Computed values

bare W(110) surface, surface W atom (bonded to H and 10 W, and to C of the adsorbate; level with the adsorbate-free surface's top heavy atom; one of 4 alike) beside the adsorbed product of the step AlMe2* → AlMe* + Me* (earlier: AlMe3 monomer dissociates at its bond to Me), θ = 0.88 nm⁻²
functional: r2SCAN on r2SCAN+rVV10 geometries
remark: the product may have lower forms
ground-state QTAIM charge of W: 0.11 e
Bader charge on W in the core-hole state, including the charge of the hole: -0.47 e

tungsten interstitial in hydrogenated silicon nitride glass (SiN:H), 20 at.% hydrogen, charge state +3, averaged over the lowest-energy site in each cell
functional: DFT (r2SCAN)
remark: the glass is a bond-switching model
electrons lost by W according to Bader charge analysis: 1.94 e
total magnetization: 1.5 μ_B

α-cristobalite SiO2(101) surface with 4.9 single silanol groups per nm², W atom (in F4H3N2W; bonded to 4 F and 2 N, and to O of the surface) of the adsorbed product of the step O-WF5* + N2H4 → O-WF4(NHNH2)* + HF (earlier: WF6 binds at O-H and loses F as HF), θ = 0.61 nm⁻²
functional: r2SCAN on r2SCAN+rVV10 geometries
remark: the product may have lower forms; less sure, as electrons probably drifted into a level that the hole pulls down
Bader charge on W in the core-hole state, including the charge of the hole: 2.97 e
increase in the adsorbate's Bader electron population with the core hole (an overestimate of the charge transfer): 0.34